First-principles data

CuHfInMg (P4mm) / DFT (r2SCAN) / nearest-neighbour bond length d(Mg–Cu) 2.73 Å / nearest-neighbour bond length d(Hf–Cu) 2.76 Å / nearest-neighbour In–In distance 3.12 Å
Ga$_{2}$SnZn (Cmcm) / DFT (r2SCAN) / nearest-neighbour bond length d(Zn–Ga) 2.58 Å / nearest-neighbour bond length d(Zn–Sn) 2.94 Å
ClF$_{3}$Sb (Pm) / r2SCAN+rVV10 / nearest-neighbour bond length d(Sb–F) 1.86 Å / nearest-neighbour bond length d(Sb–Cl) 2.28 Å
Ag$_{5}$Au$_{2}$Ga$_{2}$ (C2/m) / DFT (r2SCAN) / nearest-neighbour bond length d(Ag–Ga) 2.62 Å / nearest-neighbour bond length d(Au–Ga) 2.66 Å / nearest-neighbour Ag–Ag distance 2.79 Å
Co$_{2}$Zn (I4/mmm) / DFT (r2SCAN) / nearest-neighbour Co–Co distance 2.35 Å / nearest-neighbour bond length d(Co–Zn) 2.55 Å
In$_{2}$Pd$_{5}$Pt (Pbam) / DFT (r2SCAN) / nearest-neighbour bond length d(Pd–In) 2.82 Å / nearest-neighbour bond length d(Pd–Pt) 2.82 Å
Ce$_{2}$H$_{2}$Sn (I4/mmm) / DFT (r2SCAN) / nearest-neighbour bond length d(Ce–H) 2.37 Å / nearest-neighbour bond length d(Ce–Sn) 3.40 Å
FrGaSe$_{2}$ (C2/c) / r2SCAN+rVV10 / nearest-neighbour bond length d(Ga–Se) 2.42 Å / nearest-neighbour bond length d(Fr–Se) 3.80 Å
BCl$_{5}$Ho$_{2}$Sc$_{2}$ (C2/m) / DFT (r2SCAN) / nearest-neighbour bond length d(Sc–B) 2.31 Å / nearest-neighbour bond length d(Ho–B) 2.50 Å / nearest-neighbour bond length d(Sc–Cl) 2.59 Å / nearest-neighbour bond length d(Ho–Cl) 2.72 Å
BaLa$_{2}$O$_{7}$W (P2$_{1}$/c) / DFT (r2SCAN) / nearest-neighbour bond length d(W–O) 1.89 Å / nearest-neighbour bond length d(La–O) 2.35 Å / nearest-neighbour bond length d(Ba–O) 2.65 Å
Co$_{5}$P$_{3}$Y (Pnma) / DFT (r2SCAN) / nearest-neighbour bond length d(Co–P) 2.13 Å / nearest-neighbour bond length d(Y–P) 2.78 Å
Au$_{2}$Hf (I4/mmm) / DFT (r2SCAN) / nearest-neighbour Au–Au distance 2.90 Å / nearest-neighbour bond length d(Hf–Au) 2.90 Å